Simulation summary

Calculations on a (110)-oriented TiNbRu2 surface (P4/mmm) (6.5 Å thick layer) with PBEsol yield a density of electronic states g(E) within roughly 0.2 eV on either side of the Fermi level of 0.791 states/eV per atom.
With PBEsol, we obtain for the (100) surface of Cr2PAs (Pmn21) (6.2 Å film) (remark: doubtful) a density of electronic states g(E) within roughly 0.2 eV on either side of the Fermi level of 1.120 states/eV per atom.
With r2SCAN, we obtain for a (0001)-oriented C40 TaSi2 surface (P6422) (11.0 Å thick layer) a density of electronic states g(E) within roughly 0.2 eV on either side of the Fermi level of 0.684 states/eV per atom.
Calculations on TiMo (Cmmm) with LDA yield a density of electronic states g(E) within roughly 0.2 eV on either side of the Fermi level of 1.091 states/eV per atom and an avg. Fermi velocity vF of 4.829 10⁵ m/s.
Calculations on In2SiS (R3m) with LDA yield a density of electronic states g(E) within roughly 0.2 eV on either side of the Fermi level of 0.190 states/eV per atom and an avg. Fermi velocity vF of 3.715 10⁵ m/s.
Calculations on a (100)-oriented ScAuGe surface (P4/nmm) (11.9 Å thick layer) with PW91 yield a density of electronic states g(E) within roughly 0.2 eV on either side of the Fermi level of 0.538 states/eV per atom.
With PBE, we obtain for CrFeTe2 (Imm2) a density of electronic states g(E) within roughly 0.2 eV on either side of the Fermi level of 0.823 states/eV per atom, a spin polarization near the Fermi level of -29.02 % and a highest spin magnetic moment among all atomic sites of 3.082 μB.
With PBEsol, we obtain for a (11-20)-oriented ordered Hf0.5Zr0.5RuSb surface (R3m) (8.8 Å thick layer) a density of electronic states g(E) within roughly 0.2 eV on either side of the Fermi level of 0.841 states/eV per atom.
Calculations on a (010)-oriented PtNiGeSi surface (P21/m) (5.3 Å thick layer) with r2SCAN yield a density of electronic states g(E) within roughly 0.2 eV on either side of the Fermi level of 0.522 states/eV per atom.
With LDA, we obtain for the (010) surface of CuAuTe (Cmcm) (13.3 Å film) a density of electronic states g(E) within roughly 0.2 eV on either side of the Fermi level of 0.241 states/eV per atom.
Calculations on a (001)-oriented film of LaTe (roughly 10 Å in thickness, outermost La sites occupied by Y) with WC yield a density of electronic states g(E) within roughly 0.2 eV on either side of the Fermi level of 0.535 states/eV per atom.
With LDA, we obtain for the (110) surface of W (Im-3m) (9.0 Å film) a density of electronic states g(E) within roughly 0.2 eV on either side of the Fermi level of 0.776 states/eV per atom.
Calculations on a (100)-oriented CaFeCoP2 surface (I-4m2) (5.7 Å thick layer) with PBE (remark: doubtful) yield a density of electronic states g(E) within roughly 0.2 eV on either side of the Fermi level of 0.960 states/eV per atom.
Calculations on the (110) surface of B2 NiAl (Pm-3m) (12.1 Å film) with PW91 yield a density of electronic states g(E) within roughly 0.2 eV on either side of the Fermi level of 0.471 states/eV per atom.
With LDA, we obtain for V3Si4As2 (C222) a density of electronic states g(E) within roughly 0.2 eV on either side of the Fermi level of 0.396 states/eV per atom.
With vdW-DF-C09, we obtain for a (100)-oriented ordered TiGe0.5Si1.5 surface (C2) (4.2 Å thick layer) a density of electronic states g(E) within roughly 0.2 eV on either side of the Fermi level of 0.600 states/eV per atom.